Au6InSb (Pmm2) by HSE06 (remark: doubtful: the k-mesh, or the interpolation on it, may be too coarse) -> density of states within about 0.2 eV of the Fermi energy 0.256 states/eV per atom
NaAlSe2 (I-42d) by PBEsol -> hole effective mass (harmonic mean over directions) 0.549 m_0, C11 66.49 GPa, C12 24.83 GPa, C13 26.33 GPa, C33 23.97 GPa
Au2In4Pb (I4mm) by LDA -> density of states within about 0.2 eV of the Fermi energy 0.452 states/eV per atom
Ag4TeSe2 (P1), +1% uniaxial strain along [100] by r2SCAN -> calculated bandgap 0.0 eV